Calculations on Na_{Ca} in a sheet of CaS₂O₆ (sublattice concentration 1/4) with DFT (PBEsol) yield a theoretical largest gap near EF of 5.500 eV and a theoretical occupied-unoccupied gap of 0.000 eV.